{"compound": "AlHfZrNbO8", "space_group": "I-4", "method": "DFT-r2SCAN", "D_calc [g/cm^3]": 6.796, "avg. NN distance r_NN [Å]": 1.891, "unit cell dimension a [Å]": 4.937, "c-axis lattice parameter [Å]": 10.38, "Zr–neighbour distance averaged over the 8 closest atoms [Å]": 2.211, "Hf–neighbour distance averaged over the 8 closest atoms [Å]": 2.180}
{"compound": "InSb3Se3Te3", "system": "sheet", "method": "LAK", "remark": "doubtful", "E_vac − E_VBM [eV]": 5.33}
{"compound": "HgZn5Se6", "space_group": "Pm", "method": "DFT-r2SCAN", "ΔH_f [eV per atom]": -0.73}
{"compound": "RbYCdAs2 (010)", "space_group": "Cmc21", "system": "22.5-Å-thick slab", "method": "DFT-PBEsol", "E_surf [J/m^2]": 0.93}
{"compound": "CuPt-ordered In2PAs", "space_group": "R3m", "system": "(11-20) surface, 6.3 Å film", "method": "revPBE", "electron affinity [eV]": 4.36}
{"compound": "NdMn6Si3Ge3", "space_group": "P3m1", "method": "MACE-MPA-0 (machine-learned potential)", "average volume per atom [Å³/atom]": 14.3}
{"compound": "Ge2Si3", "space_group": "R-3m", "system": "neutral fluorine at an interstitial site (F(i)), 30-atom host supercell, Si-rich regime", "method": "DFT (LDA)", "remark": "doubtful: it includes the strain energy of another functional's geometry", "defect formation energy [eV]": -2.13}
{"compound": "WMoS2Se2", "space_group": "Pm", "system": "phosphorus-on-sulfur substitution (P(S)) (site 2 of 4), x_P = 12.5%", "method": "r2SCAN+D3(BJ)", "unit cell dimension a [Å]": 5.619, "cell length b [Å]": 3.246, "c-axis lattice parameter [Å]": 12.59, "mean distance between the dopant and its 3 nearest neighbours [Å]": 2.389, "volumetric strain based on volume per atom [%]": -0.512}
{"compound": "Al5PAs4", "space_group": "R3m", "system": "(11-20) surface, 8.0 Å film", "method": "DFT-PBE", "electron affinity [eV]": 4.23}
{"compound": "MgZnO2", "space_group": "R-3m", "system": "(10-10) surface, 4.3 Å film", "method": "DFT-PBEsol", "electron affinity [eV]": 3.19}
{"compound": "CoNi2Cu", "space_group": "P4mm", "method": "DFT-PBE", "computed band-gap energy [eV]": 0.00}
{"compound": "Cs2GeCl6", "space_group": "Fm-3m", "system": "(111) surface, 11.4 Å film", "method": "HSE06@PBE", "electron affinity [eV]": 3.93}
{"compound": "GeSb2Se2Te2", "space_group": "R3m", "method": "DFT-PBEsol", "computed band-gap energy [eV]": 0.23}
{"compound": "Ti3N2 (0001)", "space_group": "R-3c", "system": "7.2-Å-thick slab", "method": "DFT-PBEsol", "electron work function [eV]": 4.67}
{"compound": "TiRuO4", "space_group": "Cmmm", "method": "AM05", "density of states within about 0.2 eV of the Fermi energy [states/eV per atom]": 0.609, "spin polarisation near the Fermi level [%]": -35.94, "largest on-site spin moment [μ_B]": 0.795}
{"compound": "Ag2CuNiAu4Sn4", "space_group": "C2/m", "method": "PET-OMat-S (machine-learned potential)", "transverse sound velocity v_t of the polycrystalline aggregate [km s⁻¹]": 1.269, "elastic-constant Debye temperature T_D [K]": 157.8}
{"compound": "VW", "space_group": "Cmmm", "system": "titanium-on-vanadium substitution (Ti(V)), x_Ti = 12.5%", "method": "DFT-PBE", "density of states within about 0.4 eV of the Fermi energy [states/eV per atom]": 0.962}
{"compound": "Mo2AsP (010)", "space_group": "Pmc21", "system": "6.4-Å-thick slab", "method": "DFT (LDA)", "electron work function [eV]": 3.76}
{"compound": "Cu2InAlO4", "space_group": "P-6m2", "system": "nitrogen-on-oxygen substitution (N(O)) (site 4 of 4), x_N = 12.5%", "method": "DFT-PBEsol", "net magnetic moment of the simulation cell (spin only) [μ_B]": 1, "largest on-site spin moment [μ_B]": 0.394}
{"compound": "ZrTiN2 (11-20)", "space_group": "R-3m", "system": "6.2-Å-thick slab", "method": "DFT-r2SCAN", "remark": "doubtful", "density of states within about 0.2 eV of the Fermi energy [states/eV per atom]": 0.538}
{"compound": "In2TeS", "space_group": "Pmn21", "method": "DFT-PBE", "ΔH_f [eV per atom]": -0.37}
{"compound": "Ge3Si (11-20)", "space_group": "R3m", "system": "hydrogen-terminated film, 11.8 Å thick", "method": "DFT (LDA)", "z_max − z_min of the non-H nuclei in the slab [Å]": 9.866, "minimum interatomic distance excluding H atoms [Å]": 2.372}
{"compound": "Sc4IrCuZn2", "space_group": "R-3m", "method": "AM05", "remark": "doubtful: the average over energy may be far from the value at the Fermi level itself, and can even change the other way", "density of states within about 0.4 eV of the Fermi energy [states/eV per atom]": 0.676}
{"compound": "GeZrO4", "space_group": "Cmmm", "system": "(010) surface, 13.4 Å film", "method": "DFT-PBE", "E_vac − E_VBM [eV]": 7.29}